Simulation summary

(101) surface of α-cristobalite SiO2 with 4.9 Q³ silanols/nm², band of the Si-O stretch of OH bonded to Si (mixed with the motion of the slab's own bonds; the higher in wavenumber of 2 such; one mode per cell) at the reacting site after the step Ge-O-H* + HfCl4 → Ge-O-HfCl3* + HCl (earlier: GeCl4 binds at O-H and loses Cl as HCl, then H2O replaces the grafted group's Cl with OH, releasing HCl (three times)), 1.6 nm² cell; rev-vdW-DF2 (remark: the product may have lower forms); avg. bond length (stretching bonds) 1.625 Å